DFT results

Calculations on Sc6Sb2PS3 in C2/m with PET-OMAD-S (machine-learned potential) yield a lowest zone-center optical phonon frequency (negative if imaginary) of 79.20 cm⁻¹.

Calculations on CuAl2-type In2Cu with GGA-PBEsol yield a volume of 19.1 A^3/atom.

With HSE03, we obtain for Cd1 In2 S4 in P-42m, tetragonal a computed smallest direct gap of 2.238 eV. Experiment gives Cd1 In2 S4 (spinel, Fd-3m) a smallest direct gap of 2.62 eV (300 K, allowed transition, optical).

Calculations on HfPt2S6 in C2/m with r2SCAN+D3(BJ) yield a ΔH_f of -0.93 eV atom⁻¹.

Calculations on Be4 Hg1 S1 Te4 in R3m, rhombohedral with PET-MAD-S 1.6 (machine-learned potential) yield a ΔH_f of -0.43 eV atom⁻¹.

Calculations on P4S5 in P21 with TASK yield a computed band gap of 3.08 eV.

With r²SCAN, we obtain for Nb1 Pt4 V3 in I4/mmm, tetragonal a volume of 14.6 A^3/atom.

Calculations on Al2 Fe3 In1 in P4/mmm, tetragonal with HSE (remark: doubtful: the cell isn't fully relaxed) yield a total magnetic moment per atom of 1.04 μ_B/atom.

Calculations on Cs1 H6 Ir1 K1 Rb1 in F-43m, cubic with HSE (remark: doubtful: it includes the strain energy of another functional's geometry) yield a formation energy referenced to the Fm-3m phases of Cs2RbIrH6 and K2RbIrH6 of 7.591 meV per atom.

With SevenNet-0 (machine-learned potential), we obtain for Ag2CdPbO4 in I-42m a volume of 17.9 A^3/atom.

Calculations on C2 Mo4 P1 Si1 in P-6m2, hexagonal with BEEF-vdW yield a density of states N(E) averaged over approximately E_F ± 0.2 eV of 0.653 states/eV per atom.

Calculations on Ca1 O4 Ra3 in Cmmm, orthorhombic with r2SCAN+D4 (remark: without LO-TO splitting) yield a maximum zone-center phonon frequency (no LO-TO splitting) of 431 cm⁻¹.

Calculations on Ge3 Sn1 Ta4 in Pm, monoclinic with GGA-PBEsol yield a ΔH_f of 0.13 eV atom⁻¹.

With GGA-PBEsol, we obtain for Au2 Mg1 S4 Si1 in Pmn2_1, orthorhombic (remark: without LO-TO splitting) a maximum zone-center phonon frequency (no LO-TO splitting) of 514 cm⁻¹.

With PBEsol+DMFT, we obtain for ZrNiB4 in Cmmm a computed band gap of 0.00 eV.

With LDA, we obtain for Br4 Cs2 Hf1 I2 in I4/mmm, tetragonal a hole effective mass (harmonic mean over directions) of 1.035 m0.

With GGA-PBEsol, we obtain for SrPdRuGe2 in I-4m2 a density of states N(E) averaged over approximately E_F ± 0.2 eV of 0.351 states/eV per atom, a Voigt–Reuss–Hill shear modulus of 59.45 GPa, a VRH-averaged elastic modulus E of 147.6 GPa, an elastic stiffness coefficient c11 of 184.9 GPa, an elastic stiffness coefficient c12 of 76.93 GPa and an elastic stiffness coefficient c13 of 59.90 GPa.

Calculations on Sc2CuO4 in P4/ncc with HISS (remark: not the ground state) yield a volume of 11.1 A^3/atom.

With LDA, we obtain for Al2 As5 Ga2 In1 in Imm2, orthorhombic a ΔH_f of -0.35 eV atom⁻¹.

Calculations on Ga1 Li2 Mg1 in Fm-3m, cubic with r²SCAN yield a ΔH_f of -0.21 eV atom⁻¹.

Calculations on Co1 Cu8 Ni3 in P-3m1, trigonal with GGA-PBEsol yield a total magnetic moment per atom of 0.21 μ_B/atom.

Calculations on Be2CuInTe4 in I-42m (on the lattice of Be2CuGaTe4) with r²SCAN yield a low-frequency dielectric constant of 10.3.

With LDA, we obtain for Bi4 Hf1 Pt4 Ti2 in I-42m, tetragonal (on the lattice of HfTi2Pt4Sb4) a computed band gap of 0.46 eV.

Calculations on Mn3 Ni2 in P4/mmm, tetragonal with LDA (remark: doubtful: it includes the strain energy of another functional's geometry) yield a ΔH_f of 0.23 eV atom⁻¹.

With WC, we obtain for K2ScSbTe3S in Pm a computed band gap of 1.41 eV.

With r²SCAN, we obtain for CaAg3Ga in I4mm a bulk modulus B of 66 GPa.

With v2-sregTM, we obtain for Ba2RuZnO6 in Fm-3m (-2% uniaxial strain along [111]) (remark: not the ground state) a total magnetic moment per atom of 0.20 μ_B/atom.

With r2SCAN+D4, we obtain for Cd1 Li1 Na1 O2 in P3m1, trigonal (+1.5% biaxial strain in the (11-20) plane) a low-frequency dielectric constant of 10.0.

Calculations on Br2 Cl1 H1 Rb4 in P2/m, monoclinic with SOGGA yield a ΔH_f of -1.41 eV atom⁻¹.

Calculations on As3 Ga4 In1 P2 in R3m, rhombohedral (at 4 GPa) with HSE yield a lowest zone-center optical phonon frequency (negative if imaginary) of 42.86 cm⁻¹.

With PBEsol+DMFT, we obtain for Mn2CoGe in F-43m (-1% biaxial strain in the (001) plane) a maximum PM-phase persistent d-shell moment of 3.323 Bohr magnetons and a max. instantaneous d moment of 3.528 Bohr magnetons.

With GGA-PBEsol, we obtain for O6 S1 Te1 in R-3, rhombohedral a lowest zone-center optical phonon frequency (negative if imaginary) of 242.1 cm⁻¹, an average high-frequency dielectric constant of 6.330, an isotropically averaged refractive index n(λ → ∞) of 2.516 and a linear birefringence (e-ray index minus o-ray index) of 0.326.